Computed values

Crystal; Space group; Case; Method; Remark; Result
Al₂Cd₄AsPN₈; Pm; -; PET-OMat-S (machine-learned potential); -; "isotropic shear modulus μ (Hill approximation) 67.42 GPa; aggregate Young's modulus Y (VRH) 174.9 GPa; maximum zone-centre vibrational frequency of the computational cell 896.8 cm-1; excess enthalpy over a mechanical mixture of Pmn21 Cd₂AlPN₄ and Pmn21 Cd₂AlAsN₄ 4.748 meV atom⁻¹; ν (Hill average) 0.297; longitudinal wave speed cL in a polycrystal 6.338 km/s"
Re2SSeTe2; R3m; -; hybrid DFT (HSE06); -; calculated energy gap 0.00 eV
W₃MoO₁₂; Pm; -0.8% (001) biaxial strain; hybrid DFT (HSE06); doubtful: two programs disagree under PBEsol; calculated min. direct gap 2.761 eV
Al₅Ni; P-3m1; -; DFT-PBEsol; -; V/N 14.8 A^3/atom